Simulation summary

transition-state theory on HSE06-D3(BJ)//r2SCAN+rVV10 run on a-HfO₂ with an OH site density of 6.7 sites/nm², reaction Hf(NMe2)4 → HfC8H24N4(H)* (in which the surface's O-H bond parts, with what it took from the surface in brackets; Hf(NMe2)4 = tetrakis(dimethylamido)hafnium) at a full inhibitor layer of phenylphosphonic acid (bound by PhPO3H2 + OH* → PC6H5O3* + H* + H2O; 3.3 per nm²), less one molecule per cell,, 1.19 nm² cell, gas at 10 Pa (remark: not checked against measurements; from a constrained structure, not a true saddle; one patch of a glass that a learned potential made; the product can fall back, so it assumes a further step that takes 1 s; the top may be a constrained point on the way into the layer; with estimated vibrations) finished: common logarithm of the net per-site reaction rate in s⁻¹ at 150 °C, competition from other reactions ignored = -8.5, common logarithm of the net per-site reaction rate in s⁻¹ at 250 °C, competition from other reactions ignored = -10.8, common logarithm of the net per-site reaction rate in s⁻¹ at 350 °C, competition from other reactions ignored = -12.4
transition-state theory on r2SCAN+rVV10 run on clean Ru(101̄0), reaction Ru(EtCp)2 → C14H17Ru* + H* (by C-H scission; Ru(EtCp)2 = bis(ethylcyclopentadienyl)ruthenium) at a full inhibitor layer of aniline (bound by aniline → C6H6N* + ½ H2; 3.3 per nm²), 0.92 nm² cell, gas at 10 Pa (remark: not checked against measurements; assumes that the H is carried off; crowded by its periodic images; r2SCAN+rVV10's magnetism here may be an artefact; the inhibitors move aside, over an unknown barrier; with estimated vibrations) finished: common logarithm of the net per-site reaction rate in s⁻¹ at 150 °C, competition from other reactions ignored = -13.6, common logarithm of the net per-site reaction rate in s⁻¹ at 250 °C, competition from other reactions ignored = -11.2, common logarithm of the net per-site reaction rate in s⁻¹ at 350 °C, competition from other reactions ignored = -9.5
transition-state theory on r2SCAN+rVV10 run on clean W(110), reaction [C4H9S]* + Hf(NMe2)4 → NMe2* + [C4H9S]Hf(NMe2)3 (Hf(NMe2)4 = tetrakis(dimethylamido)hafnium) at a full inhibitor layer of butanethiol (bound by BuSH → C4H9S* + ½ H2; 6.1 per nm²), less one molecule per cell,, 1.48 nm² cell, gas at 10 Pa (remark: not checked against measurements; from a constrained structure, not a true saddle; the final products' energy is unknown; the reference layer relaxed to a lower form; with estimated vibrations) finished: common logarithm of the net per-site reaction rate in s⁻¹ at 150 °C, competition from other reactions ignored = -60.1, common logarithm of the net per-site reaction rate in s⁻¹ at 250 °C, competition from other reactions ignored = -49.9, common logarithm of the net per-site reaction rate in s⁻¹ at 350 °C, competition from other reactions ignored = -43.0